Simulation summary

| compound | case | theory | remark | result |
|---|---|---|---|---|
| Ti-substituted Pca2₁ Hf0.25Zr0.75O2, 6.25% of cation sites | fully relaxed, one Zr23Hf7Ti2O64 special quasirandom structure (SQS), single-domain, x_1 along the long axis and x_3 along P, with P referenced to fluorite | GGA-PBEsol | not checked against measurements | d33 -2.6 pm/V; d31 -5.3 pm/V; d32 -3.1 pm/V; d15 -5.7 pm/V; d24 9.1 pm/V; piezoelectric strain coefficient d33,f of a laterally clamped film, along c -5.00 pm/V |
| polar orthorhombic (Pca21) HfO2 with C on 1.56% of the anion sites and compensating vacancies on 1.56% of the O sites | fully relaxed (zero stress), Hf32CO62 supercell, single ferroelectric domain, Voigt axes 1 ∥ long lattice vector and 3 ∥ P counted from fluorite | HSE06 | not checked against measurements | d33 -1.0 pm/V; d31 -3.8 pm/V; d32 -1.2 pm/V; d15 -2.8 pm/V; d24 6.7 pm/V; piezoelectric strain coefficient d33,f of a laterally clamped film, along c -2.33 pm/V |
| polar orthorhombic (Pca21) Hf0.5Zr0.5O2 with Ag on 6.25% of the cation sites and compensating vacancies on 4.69% of the O sites | stress-free, one quasi-random Hf15Zr15Ag2O61 cell, single domain, axis 1 the long one and 3 along the polarization as counted from fluorite | r2SCAN+rVV10 | not checked against measurements; functionals disagree widely | d33 -0.8 pm/V; piezoelectric strain coefficient d33,f of a laterally clamped film, along c -1.35 pm/V |
| polar orthorhombic (Pca21) ZrO2 with La on 9.38% of the cation sites and V on 9.38% of the cation sites | stress-free, one quasi-random Zr26La3V3O64 cell, single domain, axis 1 the long one and 3 along the polarization as counted from fluorite | LDA | not checked against measurements; uncertain, as one strain is very soft | d33 -0.4 pm/V; d31 -12.2 pm/V; d32 -5.2 pm/V; d15 -11.4 pm/V; d24 16.7 pm/V |
| polar orthorhombic (Pca21) HfO2 with La on 12.5% of the cation sites and compensating vacancies on 3.12% of the O sites, with the dopants filling adjacent cation planes in turn, normal to the polar phase's c axis | stress-free, Hf28La4O62 cell, single domain, axis 1 the long one and 3 along the polarization as counted from fluorite | LDA | not checked against measurements; the polar phase is strongly distorted | d33 -2.6 pm/V; d31 0.5 pm/V; d32 -1.0 pm/V; d15 -0.6 pm/V; d24 6.4 pm/V; piezoelectric strain coefficient d33,f of a laterally clamped film, along c -2.87 pm/V |